DFT results

Cu<sub>4</sub>Al<sub>3</sub>GaO<sub>8</sub> (space group P-3m1, #164)
functional: MACE-MPA-0 (machine-learned potential)
K<sub>0</sub>: 159 GPa

CdSnBr6, sheet
functional: PBE
average nearest-neighbor distance: 2.679 Å
separation of the outermost nuclei along the surface normal: 3.117 Å
unit cell dimension a: 6.967 Å
Cd-site bond length averaged over the 6 nearest neighbours: 2.810 Å

Li2O (space group Fm-3m), +2% biaxial strain in the (111) plane
functional: WC
theoretical E<sub>g</sub>^dir: 5.123 eV

LiGa<sub>3</sub> (space group Pm-3m, #221), in the LiAl<sub>3</sub> lattice
functional: PBEsol+D3(BJ)
lowest ω<sub>opt</sub>(Γ) (< 0 if imaginary): 104.7 1/cm

YIn<sub>2</sub>GaO<sub>6</sub> (space group R3, #146)
functional: r2SCAN
theoretical energy gap: 2.83 eV

IrCu<sub>5</sub> (space group R-3m, #166), P = 6 GPa
functional: WC
average DOS within approximately ±0.2 eV of the Fermi level: 0.618 states/eV per atom

Ru (space group Fm-3m)
functional: r2SCAN+rVV10
K<sub>0</sub>: 342 GPa
observed: Ru (P63/mmc): bulk modulus = 320.8 GPa (298 K, isothermal)

WMo<sub>3</sub>C<sub>4</sub> (space group Pmm2, #25)
functional: r2SCAN
distance from C to its farthest first-shell neighbor: 2.202 Å

LaYAl<sub>2</sub>S<sub>6</sub> (space group R32, #155), ε<sub>biax</sub> = -1.2% in the (0001) plane
functional: PBEsol
strain component in the direction normal to (0001): 1.177 %

SnGe (space group P6<sub>3</sub>mc, #186), P = 1 GPa
functional: r2SCAN
average volume per atom: 28.2 Å³/atom

Ni<sub>2</sub>Cu<sub>3</sub> (space group R-3m, #166), ε_[0001] = +3%, uniaxial
functional: r2SCAN
theoretical energy gap: 0.00 eV

LiSbO<sub>2</sub> (space group P3m1, #156), P = 2 GPa
functional: PBE+D3
theoretical energy gap: 1.18 eV